DFT-r2SCAN run on Ba2AgAl2 in C2/c, #15 finished: electrons per atom (filled shells, Ba 5p) = 6.0, band centre from the Fermi level (filled shells, Ba 5p) = -14.25 eV, electrons per atom (filled shells, Ag 4d) = 9.8, band centre from the Fermi level (filled shells, Ag 4d) = -5.21 eV, electrons per atom (filled shells, Al 3p) = 2.9, band centre from the Fermi level (filled shells, Al 3p) = -1.89 eV
r2SCAN+rVV10 run on Na3LiNp3Se8 in R-3m finished: electrons per atom (filled shells, Np 6d) = 2.3, electrons per atom (filled shells, Np 5f) = 3.9, band centre from the valence band top (filled shells, Np 5f) = -1.00 eV, electrons per atom (filled shells, Se 4p) = 4.6, band centre from the valence band top (filled shells, Se 4p) = -1.97 eV
DFT-r2SCAN run on Ho2(C2O4)(HPO3)2·4H2O in P-1 finished: electrons per atom (filled shells, P 3p) = 1.4, band centre from the valence band top (filled shells, P 3p) = -4.99 eV, electrons per atom (filled shells, O 2p) = 4.9, band centre from the valence band top (filled shells, O 2p) = -2.81 eV
DFT-r2SCAN run on Li2SnSiS4 in Cm, #8 finished: electrons per atom (filled shells, Sn 5s) = 1.9, band centre from the valence band top (filled shells, Sn 5s) = -5.20 eV, electrons per atom (filled shells, Sn 5p) = 1.6, electrons per atom (filled shells, Si 3p) = 2.2, electrons per atom (filled shells, S 3p) = 4.8, band centre from the valence band top (filled shells, S 3p) = -2.60 eV
DFT-r2SCAN run on AgZn3 in P6_3/mmc, #194 finished: electrons per atom (filled shells, Ag 4d) = 9.8, band centre from the Fermi level (filled shells, Ag 4d) = -5.61 eV, electrons per atom (filled shells, Zn 3d) = 10, band centre from the Fermi level (filled shells, Zn 3d) = -7.92 eV
r2SCAN+U+rVV10 run on RbScVBr6 in P-31c, #163 finished: electrons per atom (filled shells, Rb 4p) = 6.0, band centre from the valence band top (filled shells, Rb 4p) = -10.59 eV, electrons per atom (filled shells, Sc 3d) = 1.5, electrons per atom (filled shells, V 3d) = 3.6, band centre from the valence band top (filled shells, V 3d) = -0.75 eV, electrons per atom (filled shells, Br 4p) = 5.5
DFT-r2SCAN run on La6IrPt3 in P21/c finished: electrons per atom (filled shells, La 5d) = 2.0, band centre from the Fermi level (filled shells, La 5d) = -2.37 eV, electrons per atom (filled shells, La 4f) = 0.2, band centre from the Fermi level (filled shells, La 4f) = -2.52 eV, electrons per atom (filled shells, Ir 5d) = 8.0, band centre from the Fermi level (filled shells, Ir 5d) = -2.96 eV
DFT-r2SCAN run on La11Co5In in C2/m, #12 finished: electrons per atom (filled shells, La 5d) = 2.3, band centre from the Fermi level (filled shells, La 5d) = -1.57 eV, electrons per atom (filled shells, La 4f) = 0.2, band centre from the Fermi level (filled shells, La 4f) = -1.36 eV, electrons per atom (filled shells, Co 3d) = 7.9, band centre from the Fermi level (filled shells, Co 3d) = -1.64 eV